zinc-blende BP (F-43m), interstitial As, charge +1 / HSE06 (partly with r2SCAN force constants) + T-matrix (remark: not checked against measurements; from a small supercell, whose images affect the defect strongly) / lowest resonant phonon-scattering frequency (sharp or broad, from the scattering phase shifts) 3.2 THz
amorphous In-Ga-Zn oxide (In:Ga:Zn = 5:1:6), Zn atom (bonded to 4 O; 3.80 Å from the defect) at interstitial H (charge -1; as a hydroxyl; nearest metals Zn at 2.3 Å, Zn at 2.4 Å, Zn at 2.5 Å, In at 2.9 Å and Zn at 2.9 Å) / DFT (r2SCAN) (remark: not checked against measurements; a learned potential made the glass; it may ionize in a larger cell; metals trap two of the electrons, and in HSE06 such forms are almost never as stable as charge +1; includes a lasting rearrangement of the glass; without the cell's charged background, about 0.2 eV higher per unit of positive charge; with the core hole its sign may differ) / initial-state Zn 1s binding-energy shift (relative to its element's mean in the defect-free film) -0.20 eV / initial-state Zn 1s binding-energy shift (relative to the same atom without the defect) -0.03 eV
rupture of the B–O bond of B(OH)2-OSi(OH)3 (a molecular model of borosilicate glass) by the OH⁻ anion in water, microsolvated by 4 extra waters, 1 mol/L etchant, associative route / LC-ωPBE-D3(BJ)/SMD//B3LYP-D4 (remark: this method missed its lab check; the change with temperature is unreliable) / log10 of the Eyring rate per bond in s⁻¹ (80 °C, 1 mol/L of etchant) 6.3
Ni(CH2CHCH2)2 adsorbed on Al-terminated Ni2Al3(10-11) / rev-vdW-DF2 (remark: some starts fell apart, so it may be short-lived) / zero-point energy change on adsorption -0.04 eV / net Bader charge on the adsorbate -2.80 e / work function change on adsorption (one adsorbate per 1.21 nm²) -0.14 eV / highest harmonic wavenumber of the adsorbate 3125 cm-1
silica (P41212, tetragonal), α-cristobalite type, shear plane (011), shear direction [100], other stresses relaxed to zero / DFT-PBEsol / true shear stress (at 42% shear strain) 13.7 GPa / true shear stress (at 45.5% shear strain) 15.2 GPa / true shear stress (at 47.2% shear strain) 15.8 GPa
w-aluminum nitride, O replacing N complexed with S replacing N, ground-state structure at each charge state q / hybrid DFT (HSE06) (remark: the pair may not be bound; not checked against measurements) / change in formation energy at a hydrostatic volume change of -1.5% (charge +2, Fermi level at the valence band top) 229 meV / change in formation energy at a hydrostatic volume change of +1.5% (charge +2, Fermi level at the valence band top) -224 meV / change in formation energy at -2% biaxial strain in the (001) plane (charge +2, Fermi level at the valence band top) 168 meV / change in formation energy at +2% biaxial strain in the (001) plane (charge +2, Fermi level at the valence band top) -168 meV / change in formation energy at -1% strain under uniaxial stress along [100] in the most favourable orientation (charge +2, Fermi level at the valence band top) 19 meV / change in formation energy at +1% strain under uniaxial stress along [100] in the most favourable orientation (charge +2, Fermi level at the valence band top) -26 meV
a-In-Ga-O (cation ratio In:Ga = 1:5), Ga atom (bonded to 5 O; 3.98 Å from the defect) at interstitial H (charge +1; as a hydroxyl; nearest metals Ga at 2.4 Å, Ga at 2.5 Å, Ga at 2.9 Å, In at 3.0 Å and Ga at 3.1 Å) / DFT (r2SCAN) (remark: such values missed their lab check; a learned potential made the glass; includes a lasting rearrangement of the glass) / quadrupole coupling C_Q of ⁷¹Ga -16.2 MHz / field-gradient asymmetry η 0.39
luzonite Ga3AlAs4 (P-43m), Mn on Al's site, an ordered alloy, with the pure elements as reservoirs / rev-vdW-DF2 with HSE06 band edges (remark: not checked against measurements) / formation energy with Fermi level in mid gap 1.51 eV / most stable charge with Fermi level in mid gap -1 e
Al8SbAs7 (F-43m, cubic), Pb replacing Al, ordered-alloy host, Wyckoff position 16e, coordinated by 4 As atoms (mean bond length 2.48 Å) / hybrid DFT (HSE06) (remark: this method missed its lab check) / highest stable charge 1 e
initially adsorbate-free Cu(111) slab with O added at an areal density of 4.6 nm⁻², recoil ejection of Cu from the surface, θ = 0° kick along the outward normal to Cu, 6.947 eV, anchored by 9 Cu-Cu and 1 Cu-O bonds, 1.10 Å below the highest atom, 0.66 nm² cell, 0 K, single trajectory / r2SCAN molecular dynamics / gain in potential energy (at 13.01 fs) 0.54 eV / gain in potential energy (at 23.59 fs) 0.78 eV / gain in potential energy (at 36.99 fs) 1.89 eV / gain in potential energy (at 49.1 fs) 2.78 eV / gain in potential energy (at 65.36 fs) 3.60 eV / gain in potential energy (at 83.3 fs) 4.15 eV
gaseous AlF3(OMe2), name: (dimethyl ether)trifluoroaluminium / G0W0@ωB97X-D3(BJ)//ωB97X-D3(BJ) (remark: not checked against measurements) / binding energy of occupied level 14 (counted from the highest, with levels of like energy grouped) 23.3 eV / binding energy of occupied level 15 (counted from the highest, with levels of like energy grouped) 25.4 eV / binding energy of occupied level 16 (counted from the highest, with levels of like energy grouped) 34.8 eV / binding energy of occupied level 17 (counted from the highest, with levels of like energy grouped) 35.5 eV / binding energy of occupied level 18 (counted from the highest, with levels of like energy grouped) 35.6 eV
bare MgO(100), ordered monolayer of the phosphonic acid C6H7O3P (R-PO(OH)2 → RPO3H* + H*, R = phenyl, H* on a surface anion), 3.25 molecules per nm², 2 per cell / optB88-vdW on rev-vdW-DF2 geometries (remark: this kind of calculation missed its lab check; such changes were mostly too negative) / change in work function on coating (the step in the vacuum level, with no band bending) 0.34 eV
the reaction SiH3N(CH3)2* → SiH2N(CH3)2* + H* on Ni/Si-terminated NiSi(111) precovered with 8.6 CO per nm², 1.16 nm² cell / RPBE//rev-vdW-DF2 (remark: the barrier may be too high, as the path starts above the reactants' lowest state; the surface itself rearranges; the layer rearranges into a higher form than its reference, and a lower one may exist; it binds differently on the clean surface; the clean surface's value is doubtful) / energy of the transition state less that on the clean surface, both relative to the gas 1.54 eV
reaction Ni(CH2CHCH2)(Cp)* → Ni(cyclo[CCHCHCHCH])(CH2CHCH2)* + H* on Si-terminated NiSi2(111) precovered with 5.2 CH3 per nm², supercell area of 1.15 nm² / harmonic transition-state theory on optB88-vdW//rev-vdW-DF2 (remark: the same calculation in rev-vdW-DF2 missed its lab check on clean surfaces' barriers; only an estimate, as no saddle converged; may be too fast, as any rise to the separated fragments isn't counted) / log10 of the forward rate constant in s⁻¹ (200 °C) 5.5 / log10 of the forward rate constant in s⁻¹ (300 °C) 6.9 / log10 of the forward rate constant in s⁻¹ (400 °C) 7.9 / log10 of the reaction probability per collision from the gas (300 °C, if the layer doesn't block it) -4.9
the reaction Al(CH3)3F* + ZrF3* → Al(CH3)2F* + Zr(CH3)F3* on Al-terminated D023-ZrAl3(110) / RPBE//rev-vdW-DF2 (remark: the saddle is only one stage's, and another may be higher; DFT didn't follow the whole path) / activation barrier from the separately adsorbed reactants 0.39 eV
amorphous 3:2:1 indium-gallium-zinc oxide, O atom (neighbours Zn at 1.95 Å (which has 5 O), In at 2.02 Å (5 O), In at 2.34 Å (6 O); 1.89 Å from the defect) at an O vacancy (charge +2; the missing O was bonded to 3 In and 1 Ga; nearest metals In at 2.1 Å, In at 2.5 Å, In at 2.5 Å, Ga at 2.8 Å and Ga at 3.7 Å), 1 eV smearing, energy calibration from the experimental ZnO peak position / r2SCAN with a full core hole (remark: such values missed their lab check; a learned potential made the glass) / onset of the O K-edge absorption (where the cross-section reaches 0.25 Mb) 530.49 eV / centroid of the O K-edge absorption (over 528 to 548 eV) 538.26 eV / peak energy of the O K-edge absorption (1st of 4 peaks) 533.3 eV / peak energy of the O K-edge absorption (2nd of 4 peaks) 539.1 eV / peak energy of the O K-edge absorption (3rd of 4 peaks) 542.9 eV / peak energy of the O K-edge absorption (4th of 4 peaks) 545.5 eV
GaN(10-10) fully covered with Ga-NH2 and N-H groups (one NH2 per top Ga, one H per top N), O atom (in O2; bonded to O) of reacted O3 (split into H2NO (with NH2 from the slab, with no bond to the surface) and O2 (on Ga)), adsorbed at a surface density of 1.01 × 10¹⁴ per cm² / HSE06 ΔSCF on r2SCAN+rVV10 geometries (remark: not checked against measurements; other products may be lower; less sure, as electrons probably drifted into a level that the hole pulls down) / core-level O 1s binding-energy shift (relative to O bonded to 2 O in gaseous O3) -11.17 eV
rhenium (P63/mmc, hexagonal), free-standing [10-10] NW (diameter 0.77 nm), 15-atom repeat unit / PBEsol on rescaled r2SCAN geometries (remark: not checked against measurements) / excess energy over the bulk crystal (0 K) 1.802 eV/atom / excess energy per nominal surface area (0 K) 3.79 J/m²
indium aluminum phosphide InAl3P4 (P-43m, cubic), Ni replacing Al, ordered alloy / DFT (r2SCAN) / local moment on the Ni atom (charge -1, in its PAW sphere) 1.22 μB / local moment on the Ni atom (charge -2, in its PAW sphere) 0.72 μB
hydroxylated monoclinic ZrO2(-111), with 2.3 terminal OH, 2.3 bridging OH and 2.3 H2O per nm², C atom (in C9H24HfN3; bonded to 2 H, N and C; one of 3 alike) of the adsorbed product of the step O-H* + Hf(NEtMe)4 → O-Hf(NEtMe)3* + HNEtMe, coverage 0.75 per nm² / r2SCAN ΔSCF on r2SCAN+rVV10 geometries (remark: its lab check passed, but had no case like this; the product may have lower forms) / core-level C 1s binding energy (from the vacuum level of the adsorbate-free surface, calibrated to one measured line) 290.00 eV
amorphous In-Zn oxide (In:Zn = 2:1), O atom (bonded to 2 In and 2 Zn; 3.91 Å from the defect) at interstitial H (charge +1; as a hydroxyl; nearest metals In at 2.6 Å, In at 2.7 Å, In at 3.0 Å, In at 3.1 Å and In at 3.1 Å) / HSE06 on r2SCAN geometries (remark: such values missed their lab check; a learned potential made the glass; includes a lasting rearrangement of the glass) / quadrupole coupling C_Q of ¹⁷O -3.26 MHz
corundum-type gallium oxide, Er replacing Ga / DFT (r2SCAN) / distance from the Er atom to its nearest neighbour, O (charge 0) 2.10 Å / displacement of the Er atom from the lattice site (charge 0) 0.16 Å
Al2O3 on cation-terminated In0.5Ga0.5As(001), added F atom (bonded to 1 Ga at 1.79 Å; 0.5 Å into the amorphous Al2O3 from the interface) at a Ga dangling bond (backed by two As and one O) with added F (charge 0; 0.1 Å into the In0.5Ga0.5As from the interface) in a stack / HSE06 ΔSCF (remark: atoms' shifts narrowly missed their lab check; one small model of the interface; the alloy is an ordered stand-in) / core-level F 1s binding energy (from the valence band maximum of In0.5Ga0.5As, calibrated to one measured line) 683.21 eV
F⁻ attack on a SiF3-OSiH3 cluster representing SiO2 with Si–O bond rupture in aqueous medium, no further explicit solvent waters, etchant at 1 M, associative pathway / ωB97M-V/C-PCM//B3LYP-D4 (remark: this method missed its lab check; the change with temperature is unreliable; rough, as its top isn't a saddle; with so few waters the barrier may be far off) / log10 of the Eyring rate per bond in s⁻¹ (80 °C, 1 mol/L of etchant) -11.6
H interstitial close to the Ge(001)/SiO2 interface, 1.0 Å from interface 2 in a-SiO2, bonded to 1 O for q = +1 and to 1 O for q = -1 / hybrid DFT (HSE06) (remark: one site in one model; the H stays a proton, with its electrons on the stack's own atoms; this method missed its lab check; includes rebonding) / vertical level above valence band of Ge (charge 0 to +1) -0.23 eV / relaxation energy after the vertical transition (charge 0 to +1) 0.66 eV / mass-weighted displacement ΔQ between the charge states (+1/0) 7.0 amu^½ Å
bixbyite indium oxide, Ga replacing In complexed with Zn replacing In, charge 0, spin 1/2, on the In site with 6 O at a mean 2.18 Å and the In site with 6 O at a mean 2.19 Å, about C1 symmetry, nucleus: O with 1 Ga at 2.12 Å and 2 In at 2.21 to 2.31 Å, with the most spin / hybrid DFT (HSE06) (remark: a lower, rearranged state exists) / net p spin on the atom (in its PAW sphere) 0.681 electrons
hydroxylated α-Al2O3(1-102) slab bearing 4.1 terminal and 4.1 bridged OH per square nanometer of surface, band of the Al-O stretch of O bonded to three Al and Hf (mixed with the Al-O stretch of OH bonded to Al; one mode per cell) at the reacting site after the step O-H* + HfCl4 → O-HfCl3* + HCl, 1.2 nm² surface cell / r2SCAN+rVV10 (remark: not checked against measurements; the product may have lower forms; less sure, as it couples to atoms that were held) / infrared intensity (per cell, field normal to the surface) 56 km/mol
gaseous NbF5(thf), name: pentafluoro(tetrahydrofuran)niobium / binary-encounter-Bethe (BEB) theory on Hartree-Fock orbitals with an ωB97M-V threshold (remark: not checked against measurements) / electron-impact ionization rate coefficient (Maxwellian electrons, kT = 2 eV) 7.7e-17 m³/s / electron-impact ionization rate coefficient (Maxwellian electrons, kT = 3 eV) 1e-15 m³/s / electron-impact ionization rate coefficient (Maxwellian electrons, kT = 5 eV) 1e-14 m³/s / electron-impact ionization rate coefficient (Maxwellian electrons, kT = 10 eV) 7.8e-14 m³/s
gaseous Nb(CH3)3F2 / ωB97X-D3(BJ) / dipole moment 0.01 D
ferroelectric Pca2_1 Hf0.5Zr0.5O2(001) film sandwiched between W(110) electrodes under short-circuit conditions, 8 cation planes thick, ordered alloy, bcc W strained to fit the film, abrupt single-domain model, polarization counted from cubic fluorite, polarized from bottom to top, with one added H atom in the top electrode, one per 79 Å², neutral cell / PBEsol on r2SCAN+rVV10 geometries (remark: not checked against measurements) / formation energy of the added H (relative to H2 at 0 K, uncorrected) 0.30 eV
Na at the coincidence interface of Cu(111) with N-terminated TiN(111), one solute atom per 0.66 nm², matched at 4:3 surface cells, rotated by 30°, TiN strained by -2.4% and -2.4% / RPBE (remark: the same calculation in r2SCAN missed its lab check; an idealized interface, with no sites tried inside the TiN; the two sides sheared, so it depends on the coverage) / Rice-Wang change in the work of separation per solute atom (negative if embrittling) (solute on the TiN fracture surface) -2.40 eV
ruthenium (P63/mmc, hexagonal), substitutional-interstitial Ti-O pair (Ti on the Ru site), 96-site cell, d_pair = 2.74 Å, 3 host neighbors in common, CN(O–Ru) = 4 / RPBE on rescaled r2SCAN geometries (remark: not checked against measurements; may not be converged with the k-mesh) / binding energy (positive if they attract) 0.051 eV